DFT results

Q: What does r²SCAN+rVV10 with HSE06 band edges give for a polar orthorhombic ZrO$_2$(110)/cubic InAs(110) stack?
A: The hole barrier from ZrO$_2$ into InAs is -3.44 eV and the electron barrier from InAs into ZrO$_2$ is 1.77 eV.

Q: What does r²SCAN+rVV10 give for cuprite Cu$_2$O(110)/cubic spinel ZnAl$_2$S$_4$(110)?
A: The ideal work of separation (W$_{sep}$) is 1.13 J/m2, the shortest interatomic distance across the interface is 1.81 Å and the interfacial dipole energy is -0.89 eV.